crystal & symmetry & system & theory & remark & result \\
\hline
MgCu2Zn & P4/mmm & - & r2SCAN & - & (ρλ)_c 7.932 10⁻¹⁶ Ω m² \\
Ag₂SrGeP & I4mm & - & r2SCAN & - & (ρλ)_c 26.28 10⁻¹⁶ Ω m² \\
Cd₂CaGeSi & I4mm & - & r2SCAN & - & (ρλ)_c 11.79 10⁻¹⁶ Ω m² \\
Y3RuNi2 & P4/mmm & on the lattice of Y3RuAu2 & r2SCAN & - & (ρλ)_c 10.53 10⁻¹⁶ Ω m² \\
HfNbWC2 & R3m & - & r2SCAN & - & (ρλ)_c 15.70 10⁻¹⁶ Ω m² \\
RhTa₂ & I4/mcm & - & r2SCAN & - & (ρλ)_c 13.02 10⁻¹⁶ Ω m² \\
Ga3NAs2 & P3m1 & at 6 GPa & PBEsol & - & (ρλ)_c 135.6 10⁻¹⁶ Ω m² \\
hexagonal close-packed titanium & - & - & r2SCAN & - & (ρλ)_c 10.44 10⁻¹⁶ Ω m² \\
WMoPt2 & P4/mmm & on the lattice of WMoRh2 & PBEsol & doubtful & (ρλ)_c 7.967 10⁻¹⁶ Ω m² \\
BaPd2Zn & R-3m & - & r2SCAN & - & (ρλ)_c 29.89 10⁻¹⁶ Ω m² \\
CuLaTe & P-6m2 & - & SG4 & - & (ρλ)_c 72.21 10⁻¹⁶ Ω m² \\
InY₃N & Pm-3m & +0.75% (001) biaxial strain & r2SCAN & - & (ρλ)_c 23.54 10⁻¹⁶ Ω m²; strain energy 1.623 meV atom⁻¹; average in-plane stress (σ_xx + σ_yy)/2 (tensile > 0) 1.507 GPa \\
Cu₂Ta₃ & I4/mmm & - & PBEsol & - & (ρλ)_c 20.68 10⁻¹⁶ Ω m²; VRH Poisson's ratio 0.337; longitudinal wave speed c_L in a polycrystal 4.498 km s⁻¹; v_t (polycrystal) 2.229 km s⁻¹; θ_D from elastic constants 300.1 K \\
Zn₂Sr & P4/nmm & keeping the SrAl₂ lattice & PBEsol & doubtful: two programs disagree under PBEsol & (ρλ)_c 41.52 10⁻¹⁶ Ω m² \\
AlY₃Mg₂ & P-3m1 & keeping the Mg₂Y₃In lattice & r2SCAN & - & (ρλ)_c 18.18 10⁻¹⁶ Ω m² \\
Zn₂Ni₂Ge & P-3m1 & - & r2SCAN & - & (ρλ)_c 12.37 10⁻¹⁶ Ω m² \\
SrPtAl3 & I4mm & - & r2SCAN & - & (ρλ)_c 15.85 10⁻¹⁶ Ω m² \\
Zn₂CaSrSi₂ & P-3m1 & - & r2SCAN & - & (ρλ)_c 135.3 10⁻¹⁶ Ω m² \\
CdSc2ZrO & P4/mmm & on the lattice of MgSc2ZrO & PBEsol & - & (ρλ)_c 13.22 10⁻¹⁶ Ω m² \\
Ni₂LaSi & R-3m & - & r2SCAN & - & (ρλ)_c 26.48 10⁻¹⁶ Ω m² \\
Pt₂Ti₂Sr & I4/mmm & keeping the SrZr₂Pt₂ lattice & PBEsol & - & (ρλ)_c 28.43 10⁻¹⁶ Ω m² \\
SnScO₂ & R-3m & - & r2SCAN & - & (ρλ)_c 586.1 10⁻¹⁶ Ω m² \\
Zn₂RuY₃ & P4/mmm & - & r2SCAN & - & (ρλ)_c 13.52 10⁻¹⁶ Ω m² \\
Zn₂PtBaSi & I4mm & keeping the BaPtZn₂Ge lattice & PBEsol & - & (ρλ)_c 17.85 10⁻¹⁶ Ω m² \\